- triclinic C$_5$H$_{12}$Cl$_2$N$_4$OZn [P$\bar{1}$, no. 2], at 6 gigapascals: DD-PBE0 theoretical electronic band gap 6.95 eV
- delafossite AgInO2 [R-3m]: HSE06 hybrid DFT (remark: doubtful) direction-averaged hole mass m$_h$ (harmonic mean) 1.292 m0
- tetragonal Cr$_8$Al [I4/mmm, no. 139]: GGA-PBEsol theoretical electronic band gap 0.00 eV
- GaAl2B5N8 [P3m1]: r2SCAN+D3(BJ) formation energy from the elements -0.45 eV/atom